DFT results

Compound, Space group, Theory, Remark, Energy relative to the trigonal prismatic (2H) structure [meV/atom]
S2W, Pa-3, LDA (VWN), doubtful: it includes the strain energy of another functional's geometry, 652.4